Calculated properties

## InCrS₃ (Cmc2₁), two-dimensional structure, 1 monolayer
MS1 results
remark: doubtful: it includes the strain energy of another functional's geometry
heat of formation: -0.70 eV/atom

## Cd₂Hg₃S₃Se₂ (Imm2)
DFT-PBEsol results
heat of formation: -0.36 eV/atom

## Pb₄Sn₂S₃Se₃ (Cm)
DFT (LDA) results
remark: doubtful: it includes the strain energy of another functional's geometry
heat of formation: -0.50 eV/atom

## Mn₂Rh₃Si (Cmmm)
DFT-PBEsol results
heat of formation: -0.42 eV/atom

## Cu₂Al₅ (I4/mmm)
hybrid DFT (HSE06) results
remark: doubtful: it includes the strain energy of another functional's geometry
heat of formation: -0.05 eV/atom

## LaLuO₃ (C2/m)
DFT (r2SCAN) results
heat of formation: -3.69 eV/atom

## ZrNbFe₂As₂ (Pmn2₁)
SCAN results
remark: doubtful: it includes the strain energy of another functional's geometry
heat of formation: -0.60 eV/atom

## NbI₅ (P2₁/c)
r²SCAN+D3(BJ) results
heat of formation: -0.81 eV/atom
experiment: NbI5 (phase not stated): formation enthalpy = -268.6 kJ/mol (298 K)

## Fe₂Co₃Pt₂ (C2/m)
PET-OMat-S (machine-learned potential) results
heat of formation: -0.07 eV/atom

## Ag₆Al (C2/m)
MACE-MPA-0 (machine-learned potential) results
heat of formation: -0.04 eV/atom

## YCu₂Zn (Pnma)
DFT-PBEsol results
heat of formation: -0.28 eV/atom

## Mg8NiPd5Cu2 (P2/m)
hybrid DFT (HSE06) results
remark: doubtful: it includes the strain energy of another functional's geometry
heat of formation: -0.58 eV/atom

## CaMgSn₂O₆ (R3)
hybrid DFT (HSE06) results
heat of formation: -2.24 eV/atom

## Fe₂Ni₃ (C2/m)
optB86b-vdW results
remark: doubtful: it includes the strain energy of another functional's geometry
heat of formation: -0.03 eV/atom

## Zn₂Ge₂Sb₃P (C2)
hybrid DFT (HSE06) results
heat of formation: -0.09 eV/atom

## BaTlAs (P3m1)
optB88-vdW results
remark: doubtful: it includes the strain energy of another functional's geometry
heat of formation: -0.76 eV/atom

## Ni₂AuCu (P4mm)
DFT-PBEsol results
heat of formation: 0.07 eV/atom

## La₃W₂N₆ (I4/mmm)
r²SCAN+SOC results
remark: doubtful: it includes the strain energy of another functional's geometry
heat of formation: -1.30 eV/atom

## YBO2Se (Cmc21)
hybrid DFT (HSE06) results
heat of formation: -2.69 eV/atom

## Ni₂SnS₄ (Fd3̄m)
DFT (r2SCAN) results
heat of formation: -0.36 eV/atom

## Ca3Zn (Pnma)
PET-MAD-S 1.6 (machine-learned potential) results
heat of formation: -0.13 eV/atom

## Sc4C2SbTe (P-6m2)
DFT-PBEsol results
heat of formation: -0.87 eV/atom

## W₂MoSeS₃Te₂ (Cm)
PET-OMAD-S+D3(BJ) (machine-learned potential) results
heat of formation: -0.65 eV/atom

## TiNi₄Cu₃ (I4/mmm)
DFT (r2SCAN) results
heat of formation: -0.14 eV/atom

## ZrVMoGe₂ (Pmc2₁)
PET-OMat-S (machine-learned potential) results
heat of formation: -0.37 eV/atom

## Cu3SbTe2Se2 (C2)
DFT-PBEsol results
heat of formation: -0.08 eV/atom

## Cd₂TaNbO₇ (Cm)
optB88-vdW results
remark: doubtful: it includes the strain energy of another functional's geometry
heat of formation: -2.53 eV/atom

## Mg₂Zn₆SeSTe₆ (Cm)
N12 results
heat of formation: -0.56 eV/atom

## Y₃RuAu₂ (P4/mmm)
DFT (r2SCAN) results
heat of formation: -0.78 eV/atom

## AuCu₄Mg₄ (I4/mmm)
WC results
remark: doubtful: it includes the strain energy of another functional's geometry
heat of formation: -0.10 eV/atom

## InGa₂Te₄ (I4̄2m)
r²SCAN+SOC results
remark: doubtful: it includes the strain energy of another functional's geometry
heat of formation: -0.32 eV/atom

## MgNi5Te6 (P-31m)
MACE-MPA-0 (machine-learned potential) results
heat of formation: -0.22 eV/atom